Calculated properties

formula & symmetry & system & functional & result \\
\hline
Mg4Au2Sn & R-3m & neutral Mg vacancy (11-fold site), 28-atom cell & optB88-vdW & density of states within about 0.4 eV of the Fermi energy 0.346 states/eV per atom \\
orthorhombic In$_2$Au$_3$Pd$_3$ & Pmmm & - & PBEsol & V/N 16.6 Å^3/atom \\